Simulation summary

Q: What does r2SCAN give for Ca4IrZn [No. 15]?
A: The cell volume per atom is 28.9 Å³/atom.

Task: estimate the r2SCAN result for Pb2Tb2O7 [Fd-3m].
Answer: cell volume per atom 13.8 Å³/atom

Q: What does r2SCAN give for FeCo2Pt [I-4m2]?
A: The cell volume per atom is 12.4 Å³/atom.

Q: What does r2SCAN give for CrRh2 [No. 139]?
A: The cell volume per atom is 13.5 Å³/atom.

Q: What does r²SCAN+rVV10 give for ordered La2AsTe0.5Se0.5 [No. 10]?
A: The cell volume per atom is 30.2 Å³/atom.

Q: What does r²SCAN+U give for ScCrNbO6 [P-31c]?
A: The cell volume per atom is 11.1 Å³/atom.

Q: What does r2SCAN give for Na8EuSn6 [P21/m]?
A: The cell volume per atom is 31.4 Å³/atom.

Q: What does r2SCAN give for Ta5Ga4 [No. 193]?
A: The cell volume per atom is 16.3 Å³/atom.